Calculated properties

We ran DFT (r2SCAN) on the (100) surface of Na2CuP (Cmcm) and found that its IP is 2.4 eV. We ran r2SCAN+rVV10 on hexagonal CoH3TeO6 (P6_3) and found that its cell volume per atom is 9 Å3/atom.